Calculated properties

According to TM, the (100) surface of MoNNb in P4/nmm, no. 129 (6.1 Å film) (remark: doubtful: it includes the strain energy of another functional's geometry) has a surface formation energy of 3.4 J/m².
At the OFR2 level, the (11-20) surface of Ni2CuAl5 in R3m (6.9 Å film) (remark: doubtful: it includes the strain energy of another functional's geometry) shows a surface formation energy of 1.4 J/m².
According to r2SCAN, the (110) surface of Co₃Fe₅NiPd in P4mm, no. 99 (3.8 Å film) has a surface formation energy of 2.2 J/m².
According to MACE-MPA-0 (machine-learned potential), the (110) surface of Ag₅Pt in P4/mmm, no. 123 (4.0 Å film) has a surface formation energy of 1.0 J/m².
According to HSE06, the (112̄0) surface of ordered Ba₀.₅Ca₀.₅AgZn in P3̄m1, no. 164 (4.7 Å film) (remark: doubtful: it includes the strain energy of another functional's geometry) has a surface formation energy of 0.7 J/m².
According to HSE06, the (110) surface of AgScZn₂ in Fm3̄m, no. 225 (4.5 Å film) (remark: doubtful: it includes the strain energy of another functional's geometry) has a surface formation energy of 1.1 J/m².
At the HISS level, the (010) surface of IS₂SbSr in P2₁/m, no. 11 (13.1 Å film) (remark: doubtful: it includes the strain energy of another functional's geometry) shows a surface formation energy of 0.2 J/m².
At the HISS level, the (010) surface of F₈MgY₂ in C2/m, no. 12 (10.5 Å film) (remark: doubtful: it includes the strain energy of another functional's geometry) shows a surface formation energy of 0.7 J/m².
According to BEEF-vdW, the (001) surface of RbSbO2 in C2/c (4.7 Å film) (remark: doubtful: it includes the strain energy of another functional's geometry) has a surface formation energy of 0.2 J/m².
At the r2SCAN level, the (101̄0) surface of La₃Mg₃PdPt₂ in P6̄2m, no. 189 (13.2 Å film) shows a surface formation energy of 1.0 J/m².
At the HSE06 level, the (100) surface of InGa4Sb5 in Imm2 (8.8 Å film) shows a surface formation energy of 0.5 J/m².
At the PBEsol level, the (110) surface of GeRh₂SiSr in P4/nmm, no. 129 (6.3 Å film) shows a surface formation energy of 1.2 J/m².
According to SCAN+rVV10, the (112̄0) surface of CCrNW in P3m1, no. 156 (8.4 Å film) (remark: doubtful: it includes the strain energy of another functional's geometry) has a surface formation energy of 3.4 J/m².
According to PBEsol, the (101) surface of TlAlPo2 in I4/mcm (10.7 Å film) has a surface formation energy of 0.4 J/m².
At the SevenNet-0 (machine-learned potential) level, the (100) surface of F₂OPb₂ in P4₂/nmc, no. 137 (12.3 Å film) shows a surface formation energy of 0.2 J/m².
At the r2SCAN level, the (110) surface of MgSc₄Y₅ in P4/mmm, no. 123 (9.7 Å film) (remark: doubtful: it includes the strain energy of another functional's geometry) shows a surface formation energy of 1.1 J/m².